First-principles data

formula	symmetry	case	method	result
C2SF6	Cm	no spin	r2SCAN+rVV10	mass density 2.41 g/cm³; atomization energy per atom 3.79 eV atom⁻¹
half-Heusler hafnium nickel tin	-	neutral point defect v<sub>Ni</sub>, nickel chemical potential at its upper limit	r²SCAN	E<sub>f</sub> 2.35 eV